Computed values

Crystal, Symmetry, System, Theory, Remark, Result
cubic perovskite strontium ferrate(IV), -, "Rh_Fe defect, doped with 12.5% rhodium", r²SCAN, doubtful, DOS within ~0.4 eV of EF 0.201 states/eV per atom; spin polarization P close to the Fermi level -13.34 %; net spin magnetisation per cell 28.66 Bohr magnetons; highest spin magnetic moment among all atomic sites 3.397 Bohr magnetons
tetragonal V₅W₄, #139, -, r²SCAN, -, DOS within ~0.4 eV of EF 1.021 states/eV per atom
monoclinic SnGe₅Se₃Te₃, #8, "In_Ge defect (site 2 of 5), doped with 20% indium", SCAN, -, computed energy gap between occupied and unoccupied states 0.000 eV
Pt2Pd8Sn, C2/m, -, MACE-MPA-0 (machine-learned potential), -, heat of formation -0.21 eV atom⁻¹
Fe4AlSi3, P4/mmm, "neutral Al vacancy, 32-atom cell, from the pure elements", r2SCAN+rVV10, doubtful: it includes the strain energy of another functional's geometry, E_form 3.15 eV
cubic Sc₆Sn₂N, #225, "(111) surface, d_slab = 20.5 Å", vdW-DF3-opt2, -, E_vac − EF 3.98 eV
stannite CuZn₂InS₄, #121, "Cd_Zn defect, doped with 25% cadmium", LDA+SOC, -, computed largest eigenvalue gap in the neighborhood of the Fermi level 0.537 eV; computed energy gap between occupied and unoccupied states 0.537 eV
rhombohedral Al₃B₂As₅, #160, "(11-20) surface, d_slab = 5.6 Å", HSE06, -, mean distance to the closest neighbouring atom 2.155 Å; z_max − z_min of the slab's atomic positions 4.629 Å; closest atom–atom distance 1.771 Å